First-principles data

Crystal, Symmetry, Case, Method, Remark, Result
Be3HgS3Se, R3m, -, r2SCAN meta-GGA, without LO-TO splitting, highest zone-center phonon 646 cm-1
Al3GaSc4, Cm, -, DFT (PBEsol), -, density of states within about 0.4 eV of the Fermi level 0.957 states/eV per atom; highest zone-centre vibration of the computed cell 350.7 cm⁻¹
CuFSeSr, P4/nmm, +2% axial strain in the [110] direction, AM05, -, "energy relative to the unstrained cell 1.190 meV/atom; uniaxial stress, positive in tension 1.200 GPa"
AgSe4SiTl, I-4, -, PET-MAD-S 1.6 (machine-learned potential), -, volume 26.4 Å³/atom
GaN6Sc5, Pmmm, -, SevenNet-0 (machine-learned potential), -, volume 11.2 Å³/atom
HgSe2Zn, Pmn21, -, r2SCAN meta-GGA, -, volume 25.8 Å³/atom
Al2MgSe4, Cccm, -, r2SCAN meta-GGA, -, lowest optical phonon at the zone centre (negative if imaginary) -99.48 cm⁻¹
MoTaW6, P4/mmm, -, r2SCAN meta-GGA, -, density 17.81 g/cm³; mean distance to the nearest neighbour 2.749 Å; lattice constant a 4.498 Å; lattice constant c 6.357 Å; mean distance from the Mo site to its 8 nearest neighbours 2.744 Å
BrCl2I3Y2, P1, at the lattice parameters of Sc2Cl2I3Br, PET-OMat-S+D3(BJ) (machine-learned potential), -, lowest optical phonon at the zone centre (negative if imaginary) 43.92 cm⁻¹
AgAuIn2Zr8, C2/m, +3% (001) biaxial strain, OFR2, -, volume 21.6 Å³/atom
VCo3Se4, P-43m, -, rSCAN, -, formation energy -0.33 eV/atom
Cu5Rh, Cmmm, -, DFT (PBEsol), -, volume 11.8 Å³/atom